compound, case, theory, remark, result
a-TiO2 (4.1 OH/nm²), "TiCl4 adsorbed on a full inhibitor layer of (dimethylamino)trimethylsilane (bound by SiMe3(NMe2) + H* → SiC3H9* + C2H7N; 3.4 per nm²), less one molecule per cell,, cell footprint 1.46 nm², gas pressure set to 10 Pa", transition-state theory on HSE06-D3(BJ)//r2SCAN+rVV10, not checked against measurements; it binds more strongly between the inhibitors; one patch of a glass that a learned potential made; rates may be too high at low temperature; with estimated vibrations, "log10 of the equilibrium fractional coverage by the intact molecule at 250 °C, ignoring reactions -1.9"
a-SiO2 (4.1 OH/nm²), "reaction RuCpEt(CO)2 → Ru(C5H5)Et(CO)* + CO (RuCpEt(CO)2 = dicarbonyl(cyclopentadienyl)(ethyl)ruthenium) at a full inhibitor layer of bis(dimethylamino)dimethylsilane (bound by SiMe2(NMe2)2 + H* → SiC4H12N* + C2H7N; 2.1 per nm²), less one molecule per cell,, cell footprint 1.45 nm², gas pressure set to 10 Pa", transition-state theory on r2SCAN+rVV10, "not checked against measurements; a product has no bond to the surface, and might desorb; from a constrained structure, not a true saddle; one patch of a glass that a learned potential made; the reference layer relaxed to a lower form; the slab has a lower form; with estimated vibrations", "log10 of the net turnover frequency in s⁻¹ at 150 °C, neglecting competing reactions -23.9; log10 of the net turnover frequency in s⁻¹ at 250 °C, neglecting competing reactions -19.5; log10 of the net turnover frequency in s⁻¹ at 350 °C, neglecting competing reactions -16.5"
"amorphous MoO3 with 4.1 OH per nm² (a model of molybdenum's native oxide), carrying the product of O-H* + Ru(C6H6)(chd) → O-Ru(C6H6)(chd·H)*", "H2 adsorbed, 1.46 nm² supercell", r2SCAN+rVV10, one patch of a glass that a learned potential made; the precursor's own reaction is doubtful, interatomic distance of the closest molecule–surface hydrogen–hydrogen pair 2.04 Å; sum of the Bader net atomic charges over the adsorbed molecule 0.01 e
clean (111) facet of Cu, "reaction [C3H7O]* + HfCp(NMe2)3 → NMe2* + [C3H7O]Hf(C5H5)(NMe2)2 (HfCp(NMe2)3 = (cyclopentadienyl)tris(dimethylamido)hafnium) at a full inhibitor layer of isopropanol (bound by iPrOH → C3H7O* + ½ H2; 3.4 per nm²), 1.48 nm² supercell", r2SCAN+rVV10, an unconfirmed saddle, "dTS(Hf–O), reacting atoms 2.04 Å; dTS(Hf–N), reacting atoms 2.40 Å; dTS(N–Cu), reacting atoms 2.55 Å"
clean (100) surface of TiN, "reaction [C6H6N]* + Mo(CO)6 → [C6H6N]Mo(CO)5* + CO at a full inhibitor layer of aniline (bound by aniline → C6H6N* + ½ H2; 4.5 per nm²), cell footprint 1.78 nm², gas pressure set to 10 Pa", transition-state theory on r2SCAN+rVV10, "not checked against measurements; from a constrained structure, not a true saddle; with estimated vibrations", "log10(ν / s⁻¹) of the reaction out of the adsorbed state at 250 °C 10.6; log10 k_fwd (k_fwd in s⁻¹, adsorbed reactant) at 250 °C -38.3"
bare W(110), "reaction [C2H3O2]* + WF6 → F* + [C2H3O2]WF5* at a full inhibitor layer of acetic acid (bound by AcOH → C2H3O2* + ½ H2; 7.4 per nm²), less one molecule per cell,, 1.48 nm² cell, gas at 10 Pa", transition-state theory on optB88-vdW//r2SCAN+rVV10, "not checked against measurements; a higher saddle may lie on the way; an unconfirmed saddle; the adsorbed precursor is ionized, so this holds only at about one per cell; the product can fall back, so it assumes a further step that takes 1 s; with estimated vibrations", "log10 of the net turnover frequency in s⁻¹ at 250 °C, neglecting competing reactions -18.6; log10 of the net turnover frequency in s⁻¹ at 400 °C, neglecting competing reactions -14.6; log10 of the net turnover frequency in s⁻¹ at 550 °C, neglecting competing reactions -13.4"
Mo(110) + (2×1)-O(3-fold hollow) at θ = 1/2, "reaction [C4H9S]* + MoO2Cl2 → Cl* + [C4H9S]MoO2Cl at a full inhibitor layer of butanethiol (bound by BuSH → C4H9S* + ½ H2; 5.0 per nm²), less one molecule per cell,, 1.82 nm² supercell", rev-vdW-DF2//r2SCAN+rVV10, "not checked against measurements; from a constrained structure, not a true saddle; the products lie above the transition state; the reference layer relaxed to a lower form; the top may be a constrained point on the way into the layer", ΔE‡ relative to the separated reactants -0.36 eV
amorphous Si3N4 with 4.3×10¹⁴ cm⁻² NH2 and 4.3×10¹⁴ cm⁻² NH, "bis(ethylcyclopentadienyl)ruthenium adsorbed on a full inhibitor layer of pinacolborane (bound by HBpin + H* → BC6H12O2* + H2; 1.7 per nm²), less one molecule per cell,, 1.16 nm² supercell", transition-state theory on rev-vdW-DF2//r2SCAN+rVV10, not checked against measurements; one patch of a glass that a learned potential made; the slab has a lower form; with estimated vibrations, activation energy for molecular desorption from the Arrhenius equation at 250 °C 0.93 eV; log10 of the rate constant for non-dissociative desorption in s⁻¹ at 150 °C 7.1; log10 of the rate constant for non-dissociative desorption in s⁻¹ at 250 °C 9.2; log10 of the rate constant for non-dissociative desorption in s⁻¹ at 350 °C 10.7
"aminated monoclinic HfO2(001), with 3.8 bridging NH2 and 3.8 bridging OH per nm²", "reaction Mo(CO)6 → Mo(CO)5* + CO, 1.06 nm² cell", r2SCAN+rVV10, the slab has a lower form, dTS(Mo–O) of the bond formed in the reaction 3.13 Å; dTS(Mo–C) of the bond cleaved in the reaction 2.89 Å; lower bound on the imaginary frequency of the transition state 127 1/cm; ΔE_ZPE of the transition state with respect to the isolated reactants -0.02 eV
amorphous Al2O3 with 7.2 OH per nm², "WOCl4 adsorbed on a full inhibitor layer of aniline (bound by aniline + OH* → C6H6N* + H2O; 4.5 per nm²), less one molecule per cell,, 1.11 nm² cell", optB88-vdW//r2SCAN+rVV10, not checked against measurements; one patch of a glass that a learned potential made; the slab has a lower form, molecular adsorption energy (negative if bound) -0.91 eV
clean (0001) facet of Co, "reaction Ru(EtCp)2 → Ru(EtCp)* + EtCp* (Ru(EtCp)2 = bis(ethylcyclopentadienyl)ruthenium) at a full inhibitor layer of trimethoxy(propyl)silane (bound by Si(nPr)(OMe)3 → SiC6H15O3* + ½ H2; 1.4 per nm²), 1.47 nm² supercell", optB88-vdW//r2SCAN+rVV10, not checked against measurements, "reaction energy before product desorption, relative to the separated reactants -0.80 eV"
clean (111) facet of Pt, "reaction C2H3O2* + H2 → AcOH + H* at a full inhibitor layer of acetic acid (bound by AcOH → C2H3O2* + ½ H2; 7.2 per nm²), cell footprint 1.67 nm², gas pressure set to 10 Pa", transition-state theory on optB88-vdW//r2SCAN+rVV10, r2SCAN+rVV10 missed its lab check on layers' densities and losses; a bond of the adsorbed molecule is much longer than in the gas, "log10 of the net turnover frequency in s⁻¹ at 150 °C, neglecting competing reactions -0.9; log10 of the net turnover frequency in s⁻¹ at 250 °C, neglecting competing reactions -0.2; log10 of the net turnover frequency in s⁻¹ at 350 °C, neglecting competing reactions 0.3; log10 of the net turnover frequency in s⁻¹ at 450 °C, neglecting competing reactions 0.7"